Simulation summary

We ran PET-OMat-S (machine-learned potential) on Mg2Rh2Ga3 (C2/m) and found that its E_f is -0.52 eV per atom. We ran DFT (r2SCAN) on MoWCr2Ni2 (Imm2) (1 + 1 superlattice) and found that its E_f is 0.17 eV per atom. We ran DFT-PBEsol on MnFeNi4Ga2 (P4/mmm) and found that its E_f is -0.26 eV per atom. We ran DFT-PBEsol on HfCuGa (P63/mmc) and found that its E_f is -0.41 eV per atom. We ran DFT (LDA) on ordered In0.5Ga0.5P0.5Sb0.5 (P2221) and found that its E_f is -0.14 eV per atom. We ran hybrid DFT (HSE06) on ordered K0.5Rb0.5BrF (Cmmm) (1 + 1 superlattice) and found that its E_f is -1.88 eV per atom. We ran optPBE-vdW on ordered Hf0.5Zr0.5I2Cl (C2) (1 + 1 superlattice) (remark: doubtful: it includes the strain energy of another functional's geometry) and found that its E_f is -1.49 eV per atom. When BaSrRuNbO6 (F-43m) (1 + 1 superlattice) is calculated with DFT-PBEsol, the E_f is -2.56 eV per atom. We ran SOGGA on BaFeCoP2 (I-4m2) and found that its E_f is -0.94 eV per atom. We ran DFT (r2SCAN) on ordered ZrCuSi0.5Ge0.5P (P21/m) (2 + 2 superlattice) and found that its E_f is -0.77 eV per atom. When ordered ZnIn0.5Ga0.5PO (Pm) (1 + 1 superlattice) is calculated with hybrid DFT (HSE06) (remark: doubtful: it includes the strain energy of another functional's geometry), the E_f is -0.78 eV per atom. We ran optPBE-vdW on W2BC2 (Imm2) and found that its E_f is 0.45 eV per atom.